Nb1 Ru2 Zn1 (No. 225) by r2SCAN => K0 236 GPa
La2RhIn4Si2 (I4/mmm) by PBEsol => K0 79 GPa
Be3HgS4 (P-43m) by PBEsol+D3(BJ) => K0 91 GPa
C2 Ge1 Mn4 Sc2 Si1 (No. 38) by PET-OMat-S (machine-learned potential) => K0 144 GPa
Ti2TaOs (P4/mmm) by MACE-MPA-0 (machine-learned potential) => K0 187 GPa
Sc2InN (R-3m) by SevenNet-0 (machine-learned potential) => K0 135 GPa
Cu2ZnGeSe3Te (Cm) by SevenNet-l3i5 (machine-learned potential) => K0 57 GPa
Cs1 La1 Se1 Te1 (No. 160) by PBEsol => K0 30 GPa
P5 Sc4 V1 (No. 71) by SevenNet-l3i5 (machine-learned potential) => K0 96 GPa
Au2 Pt1 Sc3 (No. 123) by r2SCAN => K0 126 GPa
Au1 In2 Ni3 (No. 191) by PBEsol => K0 129 GPa
Fe4 Mn1 Pd1 Pt2 (No. 47) by MACE-MPA-0 (machine-learned potential) => K0 160 GPa
Cd4 Se5 Sn1 (No. 166) by MACE-MPA-0 (machine-learned potential) => K0 54 GPa
C2 N2 Ti3 W1 (No. 166) by PET-OMAD-S (machine-learned potential) => K0 273 GPa
I4 Rb1 Tl3 (No. 65) by HSE06 => K0 13 GPa
Cr8 Pt1 (No. 139) by SevenNet-l3i5 (machine-learned potential) => K0 246 GPa
B1 O3 Rh1 (No. 167) by r2SCAN => K0 230 GPa
C1 Cd1 Ni2 Ru1 (No. 123) by r2SCAN => K0 218 GPa
Al5 As2 Ga1 P4 (No. 8) by GFN1-xTB (tight binding) => K0 68 GPa
Pt (R-3m) by EAM (force field) => K0 278 GPa [measured: Pt (fcc, Fm-3m): bulk modulus = 278.3 GPa]
Cu1 Ga4 Ru5 (No. 123) by PET-OMat-S (machine-learned potential) => K0 195 GPa
C2 Se1 Sn4 Te1 (No. 187) by SevenNet-l3i5 (machine-learned potential) (remark: doubtful: it relaxed to a cell whose proportions differ from the given one's by over 8%) => K0 49 GPa
Na2 Nb1 S4 V1 (No. 187) by SevenNet-0 (machine-learned potential) => K0 59 GPa
B4 Ta1 V1 (No. 51) by PBEsol => K0 306 GPa
C4 Hf5 O1 (No. 166) by PBEsol => K0 236 GPa
Al2 Co1 Sr1 (No. 63) by PBEsol => K0 59 GPa
H6 Sr2 Zn1 (No. 164) by PBEsol => K0 54 GPa
Cd3 Se2 Sn2 Te3 (No. 12) by PBEsol => K0 51 GPa
SrCaHf2O6 (Pmn21) by SevenNet-0 (machine-learned potential) => K0 157 GPa
tetragonal perovskite barium zirconium sulfide by HSE06 => K0 76 GPa
BAlPSb (P-4m2) by r2SCAN => K0 89 GPa
Bi6 Ga5 In2 P1 (No. 160) by PET-OMAD-S (machine-learned potential) => K0 40 GPa